r²SCAN predicts that Ti6NbMoCo4 (I4/mmm) has a N(E) within ~0.4 eV of EF of 0.982 states/eV per atom and a mixing enthalpy with respect to P4/mmm Ti3MoCo2 and P4/mmm Ti3NbCo2 of 16.88 meV atom⁻¹. vdW-DF3-opt2 predicts that BaRhCu2 (R3m) has a N(E) within ~0.4 eV of EF of 0.580 states/eV per atom. vdW-DF-C09 gives kagome KV3Sb5 a N(E) within ~0.4 eV of EF of 0.612 states/eV per atom. BEEF-vdW gives Zr substituting for Hf in Ca3HfPd4 (P4/mmm) (1 in 4) (remark: doubtful) a N(E) within ~0.4 eV of EF of 0.521 states/eV per atom. optB88-vdW predicts that Ni5SnGe (P4/mmm) (remark: doubtful: the average over energy may be far from the value at the Fermi level itself, and can even change the other way) has a N(E) within ~0.4 eV of EF of 0.489 states/eV per atom. HLE17 gives molybdenum replacing ruthenium in RuPd7 (Fm-3m) (substituted fraction x = 1/4) (remark: doubtful) a N(E) within ~0.4 eV of EF of 1.509 states/eV per atom. HSE gives the neutral lanthanum self-interstitial in LaNi3Cu2 (P6/mmm) (periodic cell with 36 atoms) a N(E) within ~0.4 eV of EF of 0.311 states/eV per atom. LDA predicts that Ti5Mo (Cmmm) has a N(E) within ~0.4 eV of EF of 1.428 states/eV per atom. HSE predicts that niobium replacing titanium in AlB2-type TiB2 (P6/mmm) (4.17% Nb-doped) has a N(E) within ~0.4 eV of EF of 0.131 states/eV per atom. r2SCAN+D3(BJ)-ATM predicts that a neutral gold-site vacancy (site 1 of 7) in Au12CuIn3 (Amm2) (periodic cell with 32 atoms) has a N(E) within ~0.4 eV of EF of 0.304 states/eV per atom. GGA-PBEsol gives niobium replacing molybdenum in α-MoB2 (12.5% Nb-doped) a N(E) within ~0.4 eV of EF of 0.472 states/eV per atom. r2SCAN+SOC predicts that antimony replacing silicon in MgLaRhSi2 (I-4m2) (substituted fraction x = 1/10) has a N(E) within ~0.4 eV of EF of 0.411 states/eV per atom.